{"formula": "Sr5Sn2P6", "sg": "Pbam", "case": "(110) surface", "xc": "r²SCAN", "surface energy [J/m²]": 0.8}
{"formula": "Co3B", "sg": "Pnma", "case": "(201) surface", "xc": "r²SCAN", "surface energy [J/m²]": 2.6}
{"formula": "CuNi4O5", "sg": "Pnnm", "case": "(120) surface", "xc": "r2SCAN+U", "surface energy [J/m²]": 1.3}
{"formula": "K4Cu3NiS5", "sg": "Pm", "case": "(102)-oriented surface", "xc": "r²SCAN", "surface energy [J/m²]": 0.2}